Calculated properties

[RPBE] grain-boundary diffusion of H along the Σ11 (113)[1-10] symmetric tilt boundary of fcc Al (remark: the same calculation in r2SCAN missed its lab check): activation energy including any defect formation (along [1-10]) = 0.17 eV, activation energy including any defect formation (along [33-2]) = 0.25 eV, activation energy in the easiest direction minus the bulk's = -0.01 eV, activation energy in the easiest direction minus the bulk's, plus the segregation energy = -0.18 eV